Computed values

AlK$_2$LiCl$_6$ in Fm$\bar{3}$m; GGA-PBEsol; enthalpy of formation -1.8 eV/atom
orthorhombic Ti$_{2}$V$_{2}$CN$_{3}$ in Cmmm; DFT-LDA; enthalpy of formation -1.6 eV/atom
tetragonal Mg$_{3}$Y$_{2}$La in P4/mmm; GGA-PBEsol; enthalpy of formation -0.1 eV/atom
tetragonal BiTaSe$_{4}$ in I4$_{1}$/a; r²SCAN; enthalpy of formation -0.4 eV/atom
tetragonal TiRh$_{2}$Sn in I4/mmm; r²SCAN; enthalpy of formation -0.8 eV/atom
cotunnite-type calcium fluoride; GGA-PBEsol; enthalpy of formation -3.9 eV/atom [experiment: CaF2 (fluorite, Fm-3m): formation enthalpy = -1226.4 kJ/mol (298 K)]
cubic CuSn$_{2}$ in Fm$\bar{3}$m; GGA-PBEsol; enthalpy of formation 0.0 eV/atom
tetragonal TiWCu in I4mm; GGA-PBEsol; enthalpy of formation 0.2 eV/atom